Calculated properties

V2Ti3Si3 (P6_3/mcm) | PBEsol, quasi-harmonic to first order | average linear thermal expansion coefficient at 300 K (PBEsol) 7.2 ×10⁻⁶ K⁻¹ | average αL (PBEsol, 300–1000 K) 8.1 ×10⁻⁶ K⁻¹ | mode-averaged Grüneisen parameter at 300 K calculated with the PBEsol functional 1.41 | PBEsol temperature derivative of pressure at constant volume at 300 K 3.63 MPa/K | a-axis thermal expansion coefficient at 300 K (PBEsol) 5.6 ×10⁻⁶ K⁻¹ | b-axis coefficient of thermal expansion αb at 300 K calculated with PBEsol 5.6 ×10⁻⁶ K⁻¹